Relaxed structures from a DFT study of interstitial C near the interface of SiO2 on the polar faces of 4H-SiC (model 3)

They can include metastable forms and reference structures, such as a clean host or a free molecule. Learned potentials proposed many of the starting structures, and made any amorphous part.

A periodic cell (C92H8O62Si119), relaxed in r2SCAN:
281
Lattice="11.0972 0 0 -0.4268 11.089 0 -0.2774 0.1456 26.3739" pbc="T T T"
C 4.12 4.501 0.601
C 3.269 7.488 0.576
C 0.035 0.057 0.74
C 8.028 0.792 0.661
C 5.026 1.53 0.69
C 1.956 2.188 0.743
C 10.126 3.017 0.718
C 7.131 3.768 0.666
C 1.151 5.226 0.735
C 5.503 9.649 0.664
C 9.294 5.972 0.782
C 6.309 6.713 0.75
C 0.329 8.178 0.782
C 8.506 8.986 0.813
C 2.412 10.415 0.834
Si 3.713 2.756 1.228
Si 9.768 1.268 1.264
Si 6.734 2.031 1.3
Si 0.723 3.502 1.326
Si 8.845 4.247 1.31
Si 5.847 4.986 1.296
Si 2.862 5.744 1.257
Si 8.025 7.208 1.335
Si 5.008 7.945 1.289
Si 4.186 10.889 1.273
Si -0.108 6.461 1.358
Si 2.026 8.662 1.364
Si 10.226 9.451 1.398
Si 7.169 10.188 1.358
Si 1.622 0.549 1.612
C 9.728 1.281 3.191
C 6.726 2.027 3.191
C 3.721 2.766 3.158
C 0.745 3.503 3.22
C 8.853 4.242 3.206
C 5.858 4.985 3.187
C 2.883 5.736 3.17
C -0.099 6.465 3.242
C 8.014 7.222 3.221
C 5.007 7.947 3.188
C 7.163 10.169 3.231
C 4.168 10.894 3.19
C 2.038 8.671 3.252
C 10.175 9.431 3.275
C 1.613 0.549 3.402
Si 6.3 0.304 3.842
Si 8.438 2.514 3.829
Si 5.436 3.261 3.813
Si 2.457 4.006 3.82
Si 7.575 5.48 3.829
Si 4.583 6.221 3.823
Si 6.722 8.438 3.84
Si 3.343 1.053 3.879
Si 0.31 1.798 3.899
Si 10.564 4.741 3.852
Si 1.609 6.949 3.863
Si 9.724 7.702 3.871
Si 3.742 9.174 3.852
Si 0.766 9.892 3.938
Si 8.877 10.659 3.865
C 6.301 0.301 5.737
C 8.438 2.518 5.73
C 5.444 3.261 5.715
C 2.463 4.006 5.726
C 10.573 4.745 5.747
C 7.579 5.482 5.727
C 4.589 6.224 5.721
C 6.722 8.436 5.736
C 3.741 9.18 5.749
C 3.33 1.051 5.767
C 0.321 1.793 5.78
C 1.613 6.958 5.756
C 9.72 7.703 5.763
C 0.762 9.908 5.812
C 8.869 10.655 5.758
Si 6.726 2.027 6.349
Si 5.867 4.991 6.344
Si 1.612 0.559 6.403
Si 9.714 1.291 6.381
Si 3.743 2.779 6.366
Si 0.759 3.52 6.381
Si 8.865 4.249 6.352
Si 2.89 5.728 6.368
Si -0.094 6.472 6.381
Si 8.008 7.208 6.361
Si 5.016 7.944 6.366
Si 2.043 8.677 6.404
Si 10.144 9.424 6.408
Si 7.157 10.158 6.369
Si 4.173 10.9 6.381
C 6.726 2.024 8.235
C 8.874 4.254 8.235
C 5.865 4.993 8.231
C 8.015 7.212 8.245
C 1.608 0.562 8.3
C 9.72 1.289 8.259
C 3.737 2.778 8.25
C 0.764 3.52 8.271
C 2.888 5.732 8.259
C -0.088 6.484 8.271
C 5.014 7.943 8.256
C 2.041 8.684 8.293
C 10.146 9.432 8.3
C 7.16 10.152 8.261
C 4.165 10.899 8.266
Si 7.157 3.76 8.834
Si 10.991 0.071 8.937
Si 8.018 0.793 8.876
Si 5.008 1.543 8.876
Si 2.044 2.291 8.921
Si 10.149 3.01 8.877
Si 4.156 4.496 8.886
Si 1.185 5.248 8.905
Si 9.3 5.988 8.873
Si 6.311 6.72 8.865
Si 3.311 7.447 8.917
Si 0.333 8.209 8.936
Si 8.445 8.924 8.918
Si 5.449 9.666 8.888
Si 2.461 10.411 8.922
C 7.16 3.763 10.696
C 6.319 6.724 10.744
C 8.02 0.785 10.759
C 5.001 1.542 10.762
C 2.047 2.3 10.833
C 10.149 3.003 10.758
C 4.148 4.497 10.78
C 1.18 5.255 10.801
C 9.317 5.994 10.755
C 3.305 7.442 10.826
C 0.34 8.229 10.85
C 8.456 8.916 10.831
C 5.449 9.662 10.775
C 2.457 10.417 10.821
C -0.112 0.082 10.855
Si 6.728 2.032 11.296
Si 8.876 4.258 11.303
Si 5.876 4.995 11.307
Si 0.738 3.53 11.41
Si -0.084 6.499 11.435
Si 8.025 7.169 11.432
Si 5.028 7.929 11.393
Si 7.162 10.15 11.397
Si 4.175 10.9 11.401
Si 1.607 0.576 11.458
Si 9.687 1.315 11.471
Si 3.765 2.786 11.473
Si 2.875 5.713 11.469
Si 2.054 8.701 11.489
Si 10.148 9.451 11.509
C 6.724 2.012 13.108
C 8.898 4.27 13.121
C 5.859 5.001 13.123
C 1.618 0.597 13.343
C 0.707 3.558 13.279
C -0.063 6.523 13.332
C 5.034 7.895 13.268
C 7.151 10.128 13.274
C 4.198 10.891 13.289
C 2.872 5.694 13.431
C 8.03 7.126 13.361
C 2.086 8.716 13.429
C 9.639 1.335 13.451
C 3.797 2.79 13.456
C 10.152 9.478 13.462
Si 6.33 0.345 13.783
Si 10.507 4.813 13.835
Si 6.746 8.367 13.849
Si 3.368 1.029 13.937
Si 8.285 2.681 13.883
Si 5.651 3.318 13.898
Si 7.538 5.286 13.88
Si 4.638 6.153 13.866
Si 0.289 1.845 13.97
Si 2.391 3.938 14.026
Si 1.634 6.99 14.03
Si 9.72 7.703 14
Si 3.856 9.166 13.972
Si 0.805 9.98 14.038
Si 8.785 10.674 14.025
C 7.168 3.76 15.118
O 6.45 0.556 15.401
O 10.168 5.024 15.44
O 4.866 5.942 15.477
H 9.722 7.688 15.481
O 6.704 8.263 15.475
O 3.398 0.821 15.562
O 2.012 3.622 15.641
O 4.213 9.13 15.611
O 1.661 7.094 15.683
O 0.996 10.152 15.685
O 8.465 10.675 15.664
Si 0.834 2.528 16.149
H 7.168 3.761 16.203
Si 5.544 8.736 16.503
Si 7.103 11.096 16.472
Si 2.321 0.126 16.552
Si 10.456 4.815 17.009
O 1.392 1.34 17.102
O 10.785 3.228 17.093
Si 4.718 6.035 17.076
Si 1.811 6.62 17.227
O 6.286 9.945 17.294
O 7.894 1.194 17.484
O 0.657 5.574 17.547
O 3.188 5.85 17.479
O 5.222 7.519 17.516
O 5.506 4.846 17.816
O 2.633 10.59 17.827
O 9.321 5.446 17.983
O 1.735 7.758 18.377
Si 7.578 1.657 18.978
O 7.028 3.172 19.026
Si 5.702 4.076 19.223
C 1.251 3.015 19.406
Si 9.593 6.198 19.421
O 10.47 7.579 19.421
Si 2.556 10.494 19.437
O 6.503 0.67 19.701
O 4.468 3.118 19.65
Si 0.876 8.148 19.705
O 8.965 1.593 19.805
O 1.145 9.758 19.835
O 0.512 2.359 19.948
O 3.822 9.563 19.865
O 8.132 6.602 19.961
O 3.077 0.879 20.123
O 10.365 5.103 20.35
O 5.932 5.184 20.377
O 5.866 7.84 20.491
Si 3.857 2.142 20.802
Si 6.749 6.519 20.779
Si 4.757 8.899 21.01
O 1.333 7.552 21.154
Si 6.273 0.566 21.316
Si 9.043 1.665 21.409
O 5.037 1.519 21.718
O 5.551 10.121 21.737
O 2.937 3.011 21.804
Si 10.334 4.46 21.835
O 9.377 3.162 21.883
O 10.133 0.642 22.007
O 7.606 1.172 22.005
O 3.786 8.104 22.017
O 2.794 5.664 22.1
Si 2.452 7.24 22.287
O 0.686 4.119 22.443
O 7.116 6.388 22.355
Si 2.288 4.227 22.644
O 9.649 5.559 22.779
O 8.736 9.629 23.254
Si 8.255 5.995 23.423
Si 9.502 11.046 23.447
O 2.009 7.582 23.848
O -0.125 11.007 24.114
O 2.688 4.184 24.229
O 8.663 7.273 24.305
Si 8.054 8.736 24.419
O 9.033 0.827 24.466
O 7.759 4.91 24.484
O 6.447 8.613 24.518
O 5.269 4.124 24.603
O 7.141 2.429 24.654
O 4.075 6.402 24.749
O 3.957 9.108 24.669
O 5.96 11.101 24.654
Si 3.163 7.728 25.037
Si 3.911 4.821 25.109
Si 7.592 0.991 25.182
Si 6.752 3.875 25.187
Si 5.38 9.674 25.182
Si 0.823 0.391 25.559
O 1.362 1.966 25.696
O 8.54 9.435 25.786
O 1.748 10.549 25.782
H 4.755 1.659 25.965
H 9.882 3.186 25.993
H 0.82 5.366 26.01
H 6.051 6.856 26.029
H 9.051 6.133 26.067
H 0.051 8.336 26.058

A periodic cell (C92H8O62Si119), relaxed in r2SCAN:
281
Lattice="11.0972 0 0 -0.4268 11.089 0 -0.2774 0.1456 26.3739" pbc="T T T"
C 4.121 4.508 0.615
C 3.273 7.492 0.574
C 0.038 0.058 0.739
C 8.031 0.797 0.658
C 5.026 1.532 0.69
C 1.958 2.191 0.742
C 10.127 3.019 0.715
C 7.127 3.77 0.664
C 1.153 5.229 0.736
C 5.506 9.654 0.661
C 9.295 5.973 0.778
C 6.311 6.716 0.75
C 0.331 8.179 0.78
C 8.509 8.99 0.811
C 2.415 10.416 0.834
Si 3.714 2.759 1.23
Si 9.771 1.27 1.262
Si 6.735 2.033 1.299
Si 0.724 3.505 1.324
Si 8.844 4.248 1.306
Si 5.848 4.99 1.301
Si 2.862 5.75 1.262
Si 8.028 7.21 1.332
Si 5.011 7.949 1.287
Si 4.188 10.891 1.273
Si -0.107 6.462 1.357
Si 2.028 8.663 1.363
Si 10.228 9.452 1.397
Si 7.172 10.192 1.356
Si 1.624 0.55 1.611
C 9.729 1.28 3.189
C 6.726 2.026 3.189
C 3.721 2.765 3.158
C 0.746 3.503 3.218
C 8.852 4.241 3.202
C 5.859 4.986 3.189
C 2.882 5.737 3.173
C -0.099 6.464 3.241
C 8.015 7.221 3.219
C 5.008 7.946 3.186
C 7.164 10.168 3.229
C 4.168 10.892 3.189
C 2.038 8.669 3.251
C 10.176 9.43 3.274
C 1.613 0.547 3.401
Si 6.3 0.302 3.839
Si 8.438 2.513 3.826
Si 5.436 3.26 3.811
Si 2.457 4.006 3.82
Si 10.563 4.74 3.849
Si 7.576 5.48 3.829
Si 4.582 6.221 3.824
Si 6.722 8.437 3.838
Si 3.343 1.052 3.877
Si 0.31 1.797 3.896
Si 1.608 6.949 3.864
Si 9.725 7.7 3.87
Si 3.741 9.173 3.852
Si 0.767 9.89 3.936
Si 8.878 10.657 3.863
C 6.301 0.297 5.734
C 8.437 2.514 5.726
C 5.443 3.259 5.712
C 2.462 4.003 5.725
C 10.572 4.742 5.745
C 7.578 5.478 5.726
C 4.587 6.22 5.722
C 6.721 8.43 5.734
C 3.739 9.175 5.749
C 3.33 1.047 5.764
C 0.321 1.79 5.777
C 1.61 6.954 5.758
C 9.719 7.697 5.762
C 0.761 9.903 5.81
C 8.868 10.649 5.756
Si 6.724 2.025 6.343
Si 5.866 4.987 6.343
Si 1.611 0.555 6.398
Si 9.713 1.287 6.376
Si 3.742 2.776 6.363
Si 0.757 3.517 6.378
Si 8.863 4.246 6.35
Si 2.887 5.724 6.37
Si -0.096 6.467 6.383
Si 8.007 7.203 6.362
Si 5.014 7.938 6.367
Si 2.041 8.671 6.405
Si 10.143 9.417 6.406
Si 7.156 10.15 6.364
Si 4.172 10.896 6.378
C 6.721 2.02 8.226
C 3.736 2.774 8.245
C 8.871 4.249 8.232
C 5.864 4.987 8.231
C 8.013 7.204 8.248
C 1.607 0.554 8.292
C 9.716 1.281 8.252
C 0.762 3.515 8.267
C 2.884 5.726 8.262
C -0.09 6.476 8.275
C 5.01 7.934 8.257
C 2.036 8.675 8.296
C 10.145 9.42 8.298
C 7.156 10.14 8.252
C 4.163 10.891 8.26
Si 7.157 3.754 8.834
Si 10.99 0.058 8.925
Si 8.007 0.782 8.856
Si 5.005 1.536 8.868
Si 2.042 2.283 8.912
Si 10.146 3.005 8.869
Si 4.154 4.491 8.885
Si 1.182 5.241 8.909
Si 9.299 5.98 8.879
Si 6.308 6.713 8.868
Si 3.307 7.44 8.924
Si 0.33 8.197 8.945
Si 8.443 8.916 8.918
Si 5.445 9.658 8.884
Si 2.459 10.401 8.916
C 7.999 0.769 10.727
C 10.148 2.994 10.748
C 7.162 3.755 10.699
C 6.315 6.716 10.748
C -0.114 0.065 10.836
C 4.995 1.532 10.752
C 2.046 2.289 10.818
C 4.146 4.491 10.779
C 1.176 5.244 10.809
C 9.316 5.983 10.765
C 3.297 7.435 10.838
C 8.453 8.906 10.832
C 5.441 9.65 10.771
C 2.455 10.404 10.812
C 0.335 8.211 10.869
Si 6.721 2.021 11.283
Si 8.881 4.247 11.314
Si 5.874 4.986 11.309
Si 1.607 0.56 11.433
Si 9.663 1.292 11.415
Si 0.741 3.516 11.403
Si 8.022 7.16 11.436
Si 5.021 7.92 11.399
Si 7.153 10.14 11.388
Si 4.169 10.89 11.397
Si 3.763 2.779 11.46
Si 2.872 5.703 11.478
Si -0.089 6.478 11.464
Si 2.047 8.698 11.504
Si 10.147 9.44 11.516
C 6.717 1.999 13.093
C 8.911 4.258 13.139
C 5.858 4.991 13.127
C 1.608 0.594 13.312
C 9.606 1.3 13.332
C 0.715 3.518 13.28
C 5.026 7.886 13.277
C 7.137 10.116 13.263
C 4.187 10.883 13.286
C 3.799 2.783 13.43
C 2.866 5.679 13.444
C -0.067 6.486 13.383
C 8.027 7.114 13.363
C 2.075 8.726 13.454
C 10.149 9.466 13.481
Si 6.32 0.337 13.775
Si 0.231 1.795 13.813
Si 6.742 8.358 13.845
Si 3.362 1.033 13.917
Si 8.286 2.655 13.858
Si 5.649 3.303 13.888
Si 10.527 4.753 13.892
Si 7.539 5.269 13.885
Si 4.635 6.141 13.873
Si 2.398 3.906 14.031
Si 1.639 6.992 14.044
Si 9.714 7.685 14.019
Si 3.851 9.163 13.988
Si 8.774 10.67 13.999
Si 0.796 10.01 14.078
C 7.165 3.729 15.112
O 6.43 0.558 15.393
O 0.052 1.849 15.422
O 3.415 0.876 15.55
O 10.275 4.798 15.53
O 4.865 5.937 15.486
H 9.7 7.647 15.502
O 6.722 8.267 15.472
O 4.228 9.131 15.625
O 8.451 10.709 15.636
O 2.082 3.585 15.655
O 1.71 7.163 15.688
O 0.966 10.313 15.721
H 7.171 3.721 16.198
Si 1.113 2.484 16.477
Si 5.568 8.743 16.504
Si 7.099 11.119 16.458
Si 2.238 0.385 16.565
Si 10.594 4.767 17.112
Si 4.732 6.046 17.085
Si 1.851 6.736 17.241
O 6.305 9.958 17.29
O 7.874 1.222 17.474
O 0.077 3.286 17.468
O 3.2 5.918 17.509
O 5.267 7.521 17.518
O 0.663 5.748 17.573
O 5.489 4.837 17.823
O 2.481 10.861 17.894
O 9.387 5.363 18.029
O 1.777 7.883 18.383
Si 7.573 1.672 18.976
O 7.032 3.191 19.048
Si 5.706 4.096 19.243
Si 9.625 6.203 19.426
O 10.492 7.595 19.406
Si 2.526 10.567 19.481
C 1.327 2.871 19.635
O 6.493 0.696 19.704
O 4.473 3.147 19.701
Si 0.882 8.197 19.713
O 8.968 1.584 19.789
O 3.805 9.602 19.806
O 8.149 6.626 19.919
O 1.13 9.808 19.889
O 0.507 2.263 20.113
O 3.102 0.896 20.263
O 10.393 5.147 20.402
O 5.945 5.228 20.37
O 5.876 7.885 20.448
Si 6.768 6.568 20.746
Si 3.89 2.184 20.879
Si 4.744 8.93 20.957
O 1.331 7.569 21.15
Si 6.285 0.587 21.322
Si 9.065 1.656 21.395
O 5.514 10.147 21.715
O 5.102 1.585 21.767
O 2.975 3.037 21.894
O 9.385 3.157 21.863
Si 10.333 4.46 21.863
O 10.157 0.641 22.001
O 7.641 1.143 22.002
O 3.784 8.12 21.965
O 2.786 5.679 22.109
O 7.145 6.457 22.322
Si 2.456 7.259 22.276
O 0.684 4.117 22.471
Si 2.28 4.255 22.686
O 9.629 5.521 22.832
O 8.745 9.636 23.25
Si 8.235 6.02 23.424
Si 9.514 11.051 23.443
O 2.031 7.599 23.84
O -0.115 11.007 24.113
O 2.646 4.235 24.276
O 8.675 7.287 24.306
Si 8.064 8.748 24.419
O 9.047 0.831 24.464
O 7.661 4.971 24.478
O 6.458 8.628 24.517
O 7.18 2.452 24.646
O 5.226 4.069 24.619
O 3.97 9.113 24.663
O 5.966 11.118 24.652
O 4.098 6.406 24.755
Si 3.18 7.734 25.035
Si 3.904 4.83 25.131
Si 7.604 1.004 25.177
Si 6.727 3.878 25.186
Si 5.389 9.687 25.179
Si 0.828 0.391 25.559
O 1.368 1.966 25.695
O 8.548 9.446 25.786
O 1.753 10.549 25.782
H 4.752 1.661 25.965
H 9.885 3.186 25.99
H 0.825 5.369 26.011
H 6.055 6.857 26.029
H 9.055 6.135 26.063
H 0.053 8.336 26.056

A periodic cell (C92H8O62Si119, charge -1, net moment 1 μB), relaxed in r2SCAN:
281
Lattice="11.0972 0 0 -0.4268 11.089 0 -0.2774 0.1456 26.3739" pbc="T T T"
C 4.113 4.506 0.598
C 3.263 7.493 0.572
C 0.029 0.062 0.735
C 8.022 0.798 0.658
C 5.02 1.535 0.686
C 1.95 2.193 0.739
C 10.12 3.022 0.714
C 7.124 3.773 0.663
C 1.145 5.231 0.731
C 6.303 6.718 0.746
C 5.498 9.654 0.66
C 9.288 5.976 0.777
C 0.324 8.183 0.777
C 8.501 8.992 0.808
C 2.407 10.419 0.828
Si 3.707 2.761 1.227
Si 9.763 1.273 1.264
Si 6.728 2.036 1.3
Si 0.717 3.507 1.325
Si 8.839 4.252 1.309
Si 5.841 4.991 1.296
Si 2.856 5.749 1.257
Si 8.02 7.213 1.333
Si 5.003 7.95 1.288
Si 4.18 10.894 1.272
Si -0.114 6.466 1.356
Si 2.021 8.667 1.362
Si 10.22 9.455 1.397
Si 7.164 10.193 1.358
Si 1.617 0.554 1.609
C 9.723 1.286 3.186
C 6.72 2.031 3.187
C 3.716 2.771 3.153
C 0.74 3.508 3.216
C 8.847 4.246 3.201
C 5.852 4.99 3.183
C 2.878 5.74 3.166
C -0.104 6.469 3.237
C 8.009 7.226 3.216
C 5.002 7.951 3.183
C 2.033 8.675 3.247
C 7.158 10.173 3.227
C 4.163 10.898 3.185
C 10.17 9.436 3.27
C 1.608 0.553 3.396
Si 6.295 0.308 3.842
Si 8.433 2.519 3.83
Si 5.431 3.265 3.814
Si 2.452 4.01 3.821
Si 7.57 5.485 3.83
Si 4.578 6.226 3.824
Si 6.717 8.443 3.841
Si 3.338 1.058 3.878
Si 0.304 1.803 3.899
Si 10.559 4.746 3.852
Si 1.604 6.954 3.863
Si 9.719 7.706 3.87
Si 3.737 9.179 3.852
Si 0.761 9.896 3.936
Si 8.872 10.663 3.865
C 6.297 0.306 5.732
C 8.433 2.522 5.726
C 5.439 3.266 5.712
C 2.459 4.009 5.723
C 10.568 4.749 5.743
C 7.574 5.486 5.723
C 4.584 6.228 5.718
C 6.718 8.441 5.732
C 3.737 9.186 5.745
C 3.327 1.056 5.76
C 0.316 1.797 5.775
C 1.607 6.962 5.752
C 9.715 7.706 5.756
C 0.758 9.912 5.804
C 8.864 10.66 5.753
Si 5.863 4.994 6.348
Si 1.609 0.564 6.401
Si 9.709 1.296 6.385
Si 6.721 2.032 6.353
Si 3.739 2.783 6.37
Si 0.753 3.523 6.383
Si 8.86 4.253 6.356
Si 2.885 5.731 6.37
Si -0.1 6.475 6.383
Si 8.005 7.211 6.364
Si 5.012 7.948 6.368
Si 2.039 8.681 6.404
Si 10.139 9.426 6.406
Si 7.153 10.163 6.372
Si 4.169 10.906 6.384
C 6.722 2.029 8.232
C 3.735 2.781 8.248
C 8.868 4.257 8.232
C 5.862 4.995 8.229
C 8.012 7.215 8.242
C 1.608 0.566 8.287
C 9.716 1.292 8.255
C 0.758 3.523 8.266
C 2.883 5.735 8.254
C -0.094 6.486 8.267
C 5.01 7.947 8.251
C 2.036 8.688 8.287
C 10.143 9.432 8.287
C 7.156 10.158 8.255
C 4.163 10.906 8.263
Si 7.154 3.761 8.845
Si 10.993 0.069 8.93
Si 8.011 0.799 8.884
Si 5.01 1.549 8.888
Si 2.039 2.293 8.921
Si 10.141 3.014 8.885
Si 4.151 4.499 8.889
Si 1.179 5.25 8.906
Si 9.295 5.987 8.882
Si 6.306 6.724 8.867
Si 3.307 7.45 8.917
Si 0.329 8.211 8.935
Si 8.441 8.93 8.917
Si 5.445 9.671 8.889
Si 2.458 10.415 8.922
C 7.155 3.766 10.703
C 6.314 6.73 10.738
C -0.105 0.076 10.822
C 8.013 0.793 10.759
C 5.005 1.549 10.772
C 2.041 2.301 10.822
C 10.139 3.006 10.759
C 4.141 4.5 10.775
C 1.174 5.256 10.794
C 9.31 5.991 10.759
C 3.3 7.445 10.82
C 0.337 8.228 10.842
C 8.453 8.922 10.819
C 5.445 9.666 10.77
C 2.458 10.419 10.814
Si 6.734 2.044 11.343
Si 8.864 4.254 11.342
Si 5.87 4.999 11.311
Si 1.601 0.576 11.45
Si 0.727 3.53 11.409
Si -0.091 6.498 11.437
Si 8.021 7.176 11.433
Si 5.024 7.935 11.391
Si 7.16 10.16 11.397
Si 4.174 10.906 11.405
Si 9.694 1.303 11.47
Si 3.758 2.789 11.479
Si 2.868 5.714 11.467
Si 2.051 8.704 11.486
Si 10.147 9.457 11.499
C 5.845 5.015 13.114
C 6.73 2.031 13.157
C 8.88 4.279 13.155
C 1.615 0.597 13.332
C 0.694 3.56 13.271
C -0.068 6.526 13.328
C 8.022 7.143 13.342
C 5.027 7.907 13.261
C 7.144 10.137 13.267
C 4.192 10.897 13.288
C 9.659 1.305 13.375
C 3.778 2.796 13.441
C 2.858 5.697 13.421
C 2.083 8.717 13.426
C 10.152 9.474 13.447
Si 6.326 0.36 13.786
Si 10.492 4.813 13.838
Si 6.745 8.379 13.835
Si 3.359 1.039 13.923
Si 0.263 1.84 13.941
Si 5.644 3.347 13.938
Si 7.512 5.298 13.916
Si 4.626 6.162 13.854
Si 8.308 2.686 14.024
Si 2.374 3.935 14.015
Si 1.624 6.991 14.022
Si 9.71 7.707 13.984
Si 3.854 9.176 13.97
Si 0.798 9.983 14.023
Si 8.792 10.688 13.989
C 7.078 3.859 15.153
O 6.416 0.519 15.413
O 10.2 5.066 15.45
O 4.802 5.994 15.475
H 9.708 7.699 15.466
O 6.703 8.269 15.463
O 3.382 0.834 15.553
O 1.986 3.625 15.632
O 4.213 9.138 15.613
O 8.471 10.69 15.638
O 1.656 7.09 15.681
O 0.989 10.151 15.674
Si 0.794 2.533 16.123
H 7.126 3.818 16.233
Si 7.113 11.099 16.45
Si 2.299 0.14 16.533
Si 5.553 8.748 16.494
Si 10.459 4.831 17.012
O 1.359 1.344 17.082
O 10.789 3.249 17.116
Si 4.704 6.061 17.071
Si 1.802 6.635 17.227
O 6.316 9.94 17.294
O 7.892 1.194 17.477
O 3.181 5.88 17.515
O 5.227 7.537 17.518
O 0.648 5.599 17.582
O 5.49 4.871 17.816
O 2.61 10.613 17.82
O 9.315 5.46 17.987
O 1.718 7.792 18.367
Si 7.568 1.665 18.959
O 7.015 3.181 19.017
Si 5.693 4.092 19.21
C 1.247 3.011 19.396
Si 9.589 6.214 19.415
O 10.459 7.6 19.43
Si 2.543 10.511 19.425
O 4.46 3.136 19.65
O 6.492 0.684 19.695
Si 0.867 8.168 19.698
O 8.95 1.604 19.799
O 1.136 9.777 19.844
O 0.497 2.373 19.944
O 3.809 9.577 19.857
O 8.13 6.619 19.965
O 3.071 0.891 20.124
O 10.358 5.123 20.356
O 5.933 5.19 20.376
O 5.857 7.85 20.489
Si 3.85 2.156 20.795
Si 6.742 6.529 20.772
Si 4.747 8.912 20.997
O 1.327 7.566 21.148
Si 6.264 0.58 21.306
Si 9.031 1.675 21.4
O 5.031 1.534 21.715
O 5.539 10.134 21.729
O 2.93 3.022 21.805
Si 10.325 4.469 21.831
O 9.37 3.17 21.88
O 10.123 0.652 22.001
O 7.597 1.179 22.002
O 3.779 8.117 22.011
O 2.786 5.675 22.096
Si 2.445 7.252 22.279
O 0.677 4.13 22.443
O 7.107 6.401 22.352
Si 2.28 4.238 22.639
O 9.637 5.558 22.787
O 8.732 9.637 23.25
Si 8.242 6.004 23.42
Si 9.495 11.056 23.441
O 2.006 7.59 23.843
O -0.132 11.018 24.109
O 2.678 4.195 24.226
O 8.657 7.282 24.3
Si 8.049 8.744 24.415
O 9.026 0.833 24.462
O 7.737 4.926 24.483
O 6.442 8.623 24.512
O 5.257 4.12 24.602
O 7.141 2.438 24.65
O 4.072 6.407 24.744
O 3.953 9.113 24.665
O 5.953 11.11 24.652
Si 3.159 7.733 25.034
Si 3.903 4.826 25.108
Si 7.586 0.999 25.18
Si 6.742 3.881 25.187
Si 5.375 9.681 25.18
Si 0.816 0.397 25.556
O 1.356 1.972 25.69
O 8.534 9.442 25.781
O 1.741 10.555 25.775
H 4.749 1.664 25.961
H 9.877 3.191 25.99
H 0.816 5.37 26.006
H 6.046 6.86 26.025
H 9.046 6.137 26.063
H 0.045 8.341 26.053
